Calculated properties

formula & space group & case & method & remark & result \\
\hline
Zn$_{2}$AgPd$_{9}$ & #123 & neutral vacancy on the zinc sublattice ($\mathrm{V_{Zn}}$), 48 atoms per supercell & r²SCAN & - & mean radial shift ⟨Δr⟩ of the defect's first neighbours (negative if inward) -0.017 angstrom; maximum change in position of a host atom 0.023 angstrom \\
WUC$_{2}$(001) surface & #62 & 16.5 Å thin film & PET-MAD-S 1.6 (machine-learned potential) & - & surface energy 2.79 J/m2 \\
Rh$_{6}$HfSiP$_{3}$ & #174 & - & PBEsol & - & average DOS within approximately ±0.4 eV of the Fermi level 0.453 states/eV per atom \\
Rh$_{4}$BaO$_{8}$ & #166 & phosphorus substitutional on oxygen ($\mathrm{P_{O}}$) (site 1 of 2), 1/16 substitution & r²SCAN+rVV10 & - & substitutional energy 1.89 eV \\
CdTa$_{5}$S$_{12}$ & #189 & near configuration & HSE06+D3(BJ) & doubtful: it includes the strain energy of another functional's geometry & pair binding energy (negative = bound) 0.879 eV \\
NbTi$_{4}$CN$_{4}$ & #166 & phosphorus substitutional on nitrogen ($\mathrm{P_{N}}$) (next to 6 Ti), 25% P doping & r²SCAN & - & average DOS within approximately ±0.4 eV of the Fermi level 0.431 states/eV per atom \\
GaInNAs(010) surface & #8 & 5.5 Å thin film & HSE06 & - & calculated band gap E$_{g}$ 1.05 eV \\
Ni$_{2}$CoNaO$_{6}$ & #12 & - & PBEsol & - & Voigt–Reuss–Hill shear modulus 39.76 GPa; Hill-averaged Young's modulus 101.0 GPa; ν$_{H}$ 0.270; longitudinal wave velocity of the polycrystalline aggregate 5.397 km s⁻¹; transverse elastic wave velocity in the polycrystal 3.030 km s⁻¹ \\